Computed values

HSE06+D3(BJ) run on Nb4Se3S5 (P3m1) (remark: doubtful: it includes the strain energy of another functional's geometry) finished: formation energy from the elements = -1.09 eV atom⁻¹
PBEsol run on TiOsFeAl (F-43m) finished: formation energy from the elements = -0.52 eV atom⁻¹
vdW-DF2 run on Pd3Au2Ga2 (C2/m) (remark: doubtful: it includes the strain energy of another functional's geometry) finished: formation energy from the elements = -0.17 eV atom⁻¹
SCAN+rVV10 run on Na4NiO4 (C2/m) (remark: doubtful: it includes the strain energy of another functional's geometry) finished: formation energy from the elements = -1.39 eV atom⁻¹
PET-MAD-S 1.6 (machine-learned potential) run on Au3In2 (P-3m1) finished: formation energy from the elements = -0.20 eV atom⁻¹
PBEsol run on Sb3GaPAs3 (Cm) finished: formation energy from the elements = 0.10 eV atom⁻¹
SOGGA run on Cd3Hg2S4Se (Imm2) (remark: doubtful: it includes the strain energy of another functional's geometry) finished: formation energy from the elements = -0.31 eV atom⁻¹
PBEsol run on MnNi5Ga6 (Immm) (remark: not the ground state) finished: formation energy from the elements = -0.35 eV atom⁻¹
optPBE-vdW run on LaVSe4 (I4_1/a) finished: formation energy from the elements = -1.09 eV atom⁻¹
AM05 run on MgZn2Te3 (I-4m2) (remark: doubtful: it includes the strain energy of another functional's geometry) finished: formation energy from the elements = -0.54 eV atom⁻¹
r2SCAN run on RuPt2PdSi4 (Pm) finished: formation energy from the elements = -0.68 eV atom⁻¹
LDA run on TaC (P63/mmc), started as wurtzite finished: formation energy from the elements = -0.45 eV atom⁻¹ [measured: TaC (Fm-3m): formation enthalpy = -143.6 kJ/mol (298 K)]
r2SCAN+rVV10 run on W2TiO6 (P-6m2) finished: formation energy from the elements = -2.29 eV atom⁻¹
MS0 run on NbW3S2Se6 (P-6m2) (remark: doubtful: it includes the strain energy of another functional's geometry) finished: formation energy from the elements = -0.62 eV atom⁻¹
LDA run on PtPd2Au (P4/mmm) finished: formation energy from the elements = -0.05 eV atom⁻¹
MACE-MPA-0 (machine-learned potential) run on LiMgPtBi (F-43m) finished: formation energy from the elements = -0.48 eV atom⁻¹
PET-MAD-S 1.6+D3(BJ) (machine-learned potential) run on TlGaCl6 (C2) finished: formation energy from the elements = -1.15 eV atom⁻¹
HSE06 run on Hf3Co2Ni2Si5 (Pmm2) (remark: doubtful: it includes the strain energy of another functional's geometry) finished: formation energy from the elements = -0.54 eV atom⁻¹
SevenNet-0 (machine-learned potential) run on LaErCu2Si2 (P-3m1) finished: formation energy from the elements = -0.67 eV atom⁻¹
RPA@PBEsol run on Heusler NbCo2Sn (remark: doubtful: it includes the strain energy of another functional's geometry) finished: formation energy from the elements = -0.17 eV atom⁻¹
SevenNet-l3i5 (machine-learned potential) run on CaCu (P6_3/mmc) finished: formation energy from the elements = -0.12 eV atom⁻¹
PET-OMAD-S (machine-learned potential) run on TlTe2 (C2/m) finished: formation energy from the elements = -0.03 eV atom⁻¹
vdW-DF run on MgAg2GeSe4 (Aem2) (remark: doubtful: it includes the strain energy of another functional's geometry) finished: formation energy from the elements = -0.36 eV atom⁻¹
revTPSS run on Fe3Pt2Ni3 (P-4m2) (remark: doubtful: it includes the strain energy of another functional's geometry) finished: formation energy from the elements = -0.13 eV atom⁻¹